Computed values

Compound & Space group & Theory & Formation energy [eV per atom] \\
\hline
C$_{3}$H$_{6}$S$_{4}$ & P2$_{1}$/c & r2SCAN+rVV10 & -0.04 \\